First-principles data

Calculations on sulfur interstitial migration in cubic W (Pm-3n) (at 1 bar S2, assuming a dilute solution and no compound formation) with r2SCAN+rVV10 + harmonic transition-state theory on rescaled r2SCAN geometries and vibrations (remark: not checked against measurements) yield a common logarithm of the permeability coefficient in atoms per metre per second at 100 °C of -38.9, a common logarithm of the permeability coefficient in atoms per metre per second at 400 °C of -13.8 and a common logarithm of the permeability coefficient in atoms per metre per second at 800 °C of -2.2.
With r2SCAN meta-GGA, we obtain for N on O's site next to a vacancy of La in rhombohedral LaAlO3 (R-3c) (in its lowest form at each charge) (remark: rough, as the host's stress is far from linear; the supercell may bias an open shell's anisotropy; not checked against measurements) a lowest principal elastic dipole moment at charge -3 and EF = Ev (positive sign: defect expands the lattice) of -1.3 eV, an intermediate principal value of the elastic dipole tensor (positive = expansive) for charge state -3, Fermi level at the VBM of 3.9 eV and a largest principal value of the elastic dipole tensor in charge state -3 with the Fermi level at the VBM (positive for lattice expansion) of 7.2 eV.
With rev-vdW-DF2, we obtain for *HCOOH → *HCOO + *H on Rh(211) predosed with chlorine to 5.6 atoms nm⁻² (slab cell with a surface area of 1.07 nm²) an O-H bond length in the transition state (breaking bond) of 1.62 angstrom, a magnitude of the imaginary vibrational wavenumber at the saddle point, slab kept rigid of 266 cm^-1, a net adsorbate charge at the transition state from Bader analysis of -0.38 e and a zero-point vibrational energy correction to the forward reaction barrier of -0.21 eV.
With r2SCAN+rVV10//rev-vdW-DF2, we obtain for the elementary step CH3CH2OH* → CH3CH2O* + H* on CH2CHCH2-covered Ir(111) with 2.9 preadsorbed CH2CHCH2 per nm² (slab cell with a surface area of 1.03 nm²) (remark: not checked against measurements; the layer rearranges into a higher form than its reference, and a lower one may exist) a ΔrE for separately adsorbed species of -0.15 eV.
With r2SCAN+rVV10//rev-vdW-DF2, we obtain for dissociation of adsorbed AlHF into AlH* and F* on Al-terminated Ni2Al3(10-11) (remark: the same calculation in rev-vdW-DF2 missed its lab check) a forward activation barrier from the adsorbed reactant of 0.32 eV.
With r2SCAN+rVV10//rev-vdW-DF2, we obtain for the reaction SiH3N(CH3)2* → SiH2N(CH3)2* + H* on Ni-terminated δ-Ni2Si(100) (axes b < a < c) precovered with 5.7 CO per nm² (slab cell with a surface area of 1.05 nm²) (remark: the same calculation in rev-vdW-DF2 missed its lab check on clean surfaces' barriers; the layer rearranges into a higher form than its reference, and a lower one may exist; an adsorbed state may be short-lived; it may split as it lands) a forward activation barrier from the adsorbed reactant of 0.01 eV.
With r2SCAN+rVV10, we obtain for the band of the W-F stretch of F bonded to Ru and W (2 modes per cell) at the reacting site after the step WF4* → WF3* + F* (earlier: WF6 dissociates at its bond to F, then the fragment gives F to the face) on bare Ru(0001) (1.0 nm² cell) (remark: the product may have lower forms) a d_avg of the bonds involved in the stretching mode of 1.956 angstrom and a bond-projected interatomic force constant in Cartesian coordinates of 13.3 eV/Å².
With DD-PBE0 on HSE06 geometries, we obtain for a scandium substitutional on zirconium paired with a carbon substitutional on oxygen (Sc_Zr–C_O) in baddeleyite (ZrO2) (charge 0, spin 1/2, on the O site with 3 Zr at a mean 2.09 Å, about C1 symmetry, nucleus: Zr with 6 O at 2.11 to 2.29 Å and 1 C at 2.22 Å, 2.22 Å from the atom with the most spin) (remark: this charge is never the stable one) a quadrupole interaction constant eQV_zz/h for zirconium-91 of -35.4 MHz and a N↑ − N↓ in the atom's Voronoi cell of 0.017 electrons.
Calculations on the initial complex of WOF4 with SiH2Cl2 on the gas-phase ligand-exchange pathway to WH(O)F3 + SiHCl2F (singlet state) with ωB97M-V//ωB97X-D3(BJ) (remark: not checked against measurements) yield an enthalpy relative to the separated reactants at 298 K of -29.1 kJ/mol.
With rev-vdW-DF2, we obtain for CO2 on the mixed silicon/titanium-terminated Ti5Si3 (0001) surface (remark: this method missed its lab check; the program warned about an electronic state) an E_ads (negative if bound) of -2.26 eV and a ΔEf (vs. H2O(g), CH4(g), H2(g)) of -0.28 eV.
Calculations on Ni(CH2CHCH2)2* → Ni(CH2CHCH2)* + CH2CHCH2* on CH3CH(CH2)CH3-precovered (2.1 nm⁻²) Al/Ni-terminated NiAl(110) (slab cell with a surface area of 0.94 nm²) with harmonic transition-state theory on r2SCAN+rVV10//rev-vdW-DF2 (remark: the same calculation in rev-vdW-DF2 missed its lab check on clean surfaces' barriers; may be too fast, as any rise to the separated fragments isn't counted) yield a 200 °C forward rate constant, log10(k/s⁻¹) of 7.9, a 300 °C forward rate constant, log10(k/s⁻¹) of 9.0, a 400 °C forward rate constant, log10(k/s⁻¹) of 9.7 and a log10 of the reactive uptake coefficient at 300 °C, excluding site blocking by the layer of 0.0.
Calculations on the (310) surface of Si (Fd-3m) (18.1 Å slab, with a stepped cut in a cell of 10.18 × 10.18 Å at 115°, on one of the slab's two faces, for the Si atom 0.13 Å below the outermost atom) with r2SCAN meta-GGA yield a QTAIM atomic charge of 0.16 e and a d_min(Si-Si) of 2.306 angstrom.
Calculations on a Zn atom (bonded to 4 O; 2.93 Å from the defect) at an O vacancy holding one H (charge -1; as H on metal; the missing O was bonded to 3 In; nearest metals In at 1.8 Å, In at 2.3 Å, In at 2.5 Å, Zn at 2.9 Å and Ga at 3.0 Å) in amorphous oxide with a metal composition of In:Ga:Zn = 2:3:1 with r2SCAN meta-GGA (remark: such values missed their lab check; a learned potential made the glass; metals trap two of the electrons, and in HSE06 such forms are almost never as stable as charge +1) yield a ⁶⁷Zn quadrupole coupling C_Q (eQV_zz/h) of 29.2 MHz and an EFG asymmetry parameter η of 0.89.
With PBE0-D3(BJ)/SMD//B3LYP-D4, we obtain for the aqueous cleavage of the Si-N bond of SiF3-NHCH3 (a cluster model of SiCN) by OH⁻ (3 further explicit waters, etchant at 1 mol/L, associative path) (remark: this method missed its lab check) a Gibbs free energy of the fourth transition state (Si-N bond cleavage) relative to the separated reactants at 25 °C of -51.1 kJ/mol and a Gibbs free energy of the product complex relative to the separated reactants at 25 °C of -102.0 kJ/mol.
Calculations on Hf0.5Zr0.5O2 in the antipolar Pbca structure, dual-substituted on the cation sublattice with 6.25% Y and 6.25% Ta (in-plane lattice fixed to the polar phase's (001) plane at -2% biaxial strain, most stable orientation of this phase, one Hf14Zr14Y2Ta2O64 special quasirandom structure) with r2SCAN+rVV10 yield an effective CN of Y of 6.8, a mean interatomic distance from Y to its bonded neighbors of 2.263 angstrom, an effective CN of Hf of 6.8, a mean interatomic distance from Hf to its bonded neighbors of 2.136 angstrom, an effective CN of Zr of 6.8 and a mean interatomic distance from Zr to its bonded neighbors of 2.147 angstrom.
Calculations on a cadmium substitutional on titanium (Cd_Ti) in cubic RuTi (Pm-3m) with PBEsol on r2SCAN geometries (remark: not checked against measurements; may not be converged with the cell's size) yield a defect formation energy of dissolved Cd, chemical potentials fixed by bulk Cd and bulk Ti of 1.95 eV.
Calculations on Si dangling-bond defect of the Si_2O≡Si type near the interface of HfO2 on Si(001) (0.4 Å into the Si from interface 1, the upper (001) face of Si against HfO2, total charge 0, reaction: Si• + HF → Si-F + H) with HSE06 hybrid DFT (remark: one path at one site in one model; an end point may not be fully relaxed; not checked against measurements) yield a ΔE(∞), reactants and products each at infinite separation of -0.15 eV.
With HSE06 at r2SCAN's lattice, we obtain for a silicon vacancy defect paired with a boron substitutional on germanium (Vac_Si–B_Ge) in zinc-blende SiGe (an ordered alloy, charge +1, C3v symmetry, local vibrational mode: the 3rd highest of 4, in a phonon gap) (remark: its lab check passed, but had no case like this) an ω_harm (64-site cell, 1 k-point) of 291 cm^-1.
With r2SCAN meta-GGA, we obtain for an In atom (bonded to 4 O at 2.03 to 2.15 Å) in non-crystalline In-Zn oxide of metal composition In:Zn = 2:1 (pristine, quenched model 8) (remark: such values missed their lab check, which had only other elements; a learned potential made the glass) a QCC C_Q for In-115 of -329 MHz and an EFG asymmetry parameter η of 0.48.
With HSE06 (partly with r2SCAN force constants) + T-matrix and Boltzmann transport, we obtain for interstitial N in zinc-blende InP (F-43m) (neutral, 1 unpaired electron) (remark: the same calculation in r2SCAN missed its lab check; leaves out scattering by the defect's spin or reorientation; from a small supercell, whose images affect the defect strongly; rough, as an atom is too loosely held to be harmonic) a lattice thermal conductivity at 300 K for a defect concentration of 1 × 10¹⁷ cm⁻³ of 71.1 W/(m·K), a κph (T = 300 K, n_def = 1 × 10¹⁸ cm⁻³) of 66.9 W/(m·K), a 300 K lattice thermal conductivity at a defect density of 1E19 cm-3 of 50.7 W/(m·K), a kph (300 K, defect conc. 1e20 cm⁻³) of 27.2 W/(m·K) and a phonon thermal conductivity at 300 K and a defect density of 1 × 10²¹ cm⁻³ of 12.2 W/(m·K).
With HSE06 hybrid DFT, we obtain for a manganese substitutional on gallium (Mn_Ga) in beta-Ga2O3 (C2/m) (charge -1, spin 5/2, on the Ga site with 6 O at a mean 2.00 Å, about Cs symmetry, nucleus: O with 2 Ga at 1.80 Å and 1 Mn at 2.06 Å, 2.06 Å from the atom with the most spin) an integrated p spin density inside the atomic PAW sphere of 0.019 electrons.
Calculations on S on Te's site in free-standing monolayer GaTe with rev-vdW-DF2 (remark: not checked against measurements) yield a formation energy, neutral charge state, elemental references α-S and solid Te of -0.53 eV.
Calculations on the aqueous conversion of [Cd(H2PO4)2(H2O)4] (octahedral, singlet, ligand bound by 2 phosphoryl O, protonated at phosphoryl O ×4) to [Cd(H2PO4)2(H2O)3] (trigonal bipyramidal, singlet, ligand bound by 2 phosphoryl O, protonated at phosphoryl O ×4) (balanced by liquid water; ligand, in any protonation state: phosphate) with ωB97M-V/SMD//B3LYP-D4 with no outer waters (remark: not checked against measurements) yield a ΔG°(25 °C) of 9.3 kJ/mol.
With DD-PBE0 on HSE06 geometries, we obtain for Fe on Hf's site in HfSiO4 (I41/amd) (charge -2, spin 2, about D2d symmetry, nucleus: Si with 4 O at 1.60 to 1.64 Å, 2.99 Å from the atom with the most spin, mean of 2 alike) (remark: the isotropic part lacks core polarization) an A_iso(²⁹Si) of 0.30 MHz and a b(²⁹Si) (A∥ = a + 2b) of -0.56 MHz.